Simulation summary

crystal	symmetry	system	functional	result	expt.
8H-ZnS	P63mc	-3% biaxial strain parallel to (0001), zero out-of-plane strain	LDA	electron effective mass 0.18 m_e	unstrained ZnS (phase not stated): electron mass = 0.28 m_e (300 K)
Pb4SnSe5	R-3m	+1% biaxial strain in the (0001) plane	GFN1-xTB (tight binding)	strain energy E_s 1.361 meV per atom; avg. in-plane stress (+ = tension) 0.857 GPa	-